Simulation summary

crystal	space group	system	functional	remark	result	measured
Ag3ClBr2	P-3m1	Zn substituting for Ag (next to 3 Br and 3 Cl), 1 in 12	r2SCAN meta-GGA	-	energy of substitution 0.65 eV	-
MgInAlO4	R3m	-	HSE06@PBE	-	calculated largest energy gap near the Fermi level 4.266 eV; calculated HOMO-LUMO gap 4.266 eV	-
Co3Au	Pm-3m	(111) surface, 8.4 Å film	DFT (PBEsol)	-	WF 5.16 eV	-
ScGa2PO7	Cm	-	SevenNet-0 (machine-learned potential)	doubtful: the cell and its end members may not have kept one structure	enthalpy of mixing ΔH_mix from the R3m end members Ga3PO7 and Sc3PO7 -5.795 meV per atom	-
Ga6Te3Se2S	-	2D sheet	HSE06@PBE	doubtful	electron affinity (EA) 3.81 eV	-
(010) CdSb surface	Pbca	thickness t = 12.4 Å	LAK	-	electron affinity (EA) 3.76 eV	-
Ni	Fm-3m	-	r2SCAN meta-GGA	-	mean density of states in a window of roughly ±0.4 eV centred on EF 1.201 states/eV per atom; spin polarisation in the vicinity of the Fermi level -77.29 %; maximum local spin moment 0.739 μB	ordered moment = 0.6 μB (fcc, for Ni, 0 K, neutron diffraction)
rhombohedral NaNbO3	R3c	titanium on the niobium site, 1 in every 8 substituted	DFT-LDA	-	calculated largest energy gap near the Fermi level 2.371 eV; calculated HOMO-LUMO gap 0.000 eV	undoped NaNbO3 (Pbcm): band gap = 3.48 eV